First-principles data

According to HSE06 on r²SCAN geometries, an In atom (bonded to 5 O; 3.87 Å from the defect) at an O vacancy holding one H (charge -1; as H on metal; the missing O was bonded to 1 In, 1 Ga and 1 Zn; nearest metals Zn at 1.6 Å, Ga at 2.0 Å, In at 2.5 Å, Ga at 3.2 Å and Zn at 3.7 Å) in amorphous InGaZnO4 of low density (4.75 g/cm³) (remark: such values missed their lab check, which had only other elements; a learned potential made the glass; metals trap two of the electrons, and in HSE06 such forms are almost never as stable as charge +1) has a ¹¹⁵In quadrupolar coupling constant C_Q of -217 MHz.